revPBE predicts that a film, in (110) orientation, of FeN (ca. 9 Å thick, outermost iron exchanged for manganese) has a vacuum work function of 4.97 eV.
optB88-vdW gives TiTaSi₂ [P6̄m2] a density of electronic states g(E) within roughly 0.4 eV on either side of the Fermi level of 0.504 states/eV per atom.
PBEsol gives the (010) surface of HfNbN2 [C2/m] (7.7 Å film) a density of electronic states g(E) within roughly 0.2 eV on either side of the Fermi level of 0.606 states/eV per atom.
PBEsol gives the (10-11) surface of Li2SnN2 [P-3m1] (7.5 Å film) a VBM depth below vacuum of 2.99 eV.
PBE predicts that a film, in (001) orientation, of TaC (with a thickness of about 9 Å) has a density of electronic states g(E) within roughly 0.2 eV on either side of the Fermi level of 0.306 states/eV per atom.
SevenNet-0 (machine-learned potential) predicts that Zr at the Nb position (Zr_Nb) in Ta₄NbN₅ [P6̄m2] (sublattice concentration 1/4) has a substitutional energy of -0.79 eV.
optB88-vdW predicts that the (10-10) surface of PtNiTe2 [P-3m1] (14.5 Å film) has a density of electronic states g(E) within roughly 0.2 eV on either side of the Fermi level of 0.669 states/eV per atom.
PBEsol predicts that YScAlN₃ [P3m1] has a computed largest E_g near the Fermi energy of 0.284 eV and a computed HOMO-LUMO gap of 0.284 eV.
PBEsol predicts that S at the Sb position (S_Sb) (next to 6 Au and 3 Ca) in Ca₃Au₃PSb₂ [P6̄] (16.7% S doping) has a density of electronic states g(E) within roughly 0.4 eV on either side of the Fermi level of 0.158 states/eV per atom.
PBE predicts that the (001) surface of MnP-type PdSi [Pnma] (6.2 Å film) has an average nearest-neighbor distance ⟨d_NN⟩ of 2.439 Å, a height difference between the highest and lowest nuclei in the film of 5.032 Å and a min. internuclear distance of 2.433 Å.
PBEsol gives a neutral Sb vacancy (V_Sb) in Co₂Sb [P4/nmm] (24-atom supercell) (remark: doubtful) a net spin magnetisation per cell of 17.6 μB.
PBE+D3(BJ) predicts that a neutral Te vacancy (V_Te) (6-fold site) in a sheet of Sb₄S₃Te₃ (20-atom host supercell, chemical potentials taken from the elemental phases) (remark: doubtful: it includes the strain energy of another functional's geometry) has a defect formation enthalpy ΔH_f of 1.69 eV.
PET-OMAD-S (machine-learned potential) gives the (0001) face of Nb₃Te₄ [P6₃/m] (d_slab = 5.5 Å) a specific surface energy of 0.84 J/m^2.
rSCAN predicts that the (010) face of Al₄P₃As [Cm] (d_slab = 9.8 Å) has an electron affinity of 4.71 eV.
PBEsol gives a neutral Nb vacancy (V_Nb) (site 1 of 2) in TaNbN₂ [Pmm2] (24-atom supercell) a density of electronic states g(E) within roughly 0.4 eV on either side of the Fermi level of 0.292 states/eV per atom.
MS2 predicts that the (112̄0) face of ZnSiPAs [R3m] (d_slab = 9.7 Å) has a computed electronic band gap of 0.00 eV.